Computed values

r2SCAN ΔSCF on r2SCAN+rVV10 geometries predicts that a surface Al atom (bonded to 3 O, and to Cl of the adsorbate; 0.2 Å below the adsorbate-free surface's top heavy atom) beside intact adsorbed AlCl3 on bare a-Al2O3 surface (coverage = 0.90/nm2) (remark: its lab check passed, but had no case like this; one small patch, and a learned potential made the glass; partly dissociated, with a bond stretched by over 18%; a bond of the surface opens) has an Al 2p3/2 binding energy shift relative to the substrate peak of 0.45 eV, an initial-state Al 2p3/2 chemical shift referenced to the substrate signal of 0.24 eV and a final-state component of the Al 2p3/2 CLS (referenced to the substrate line) of 0.21 eV.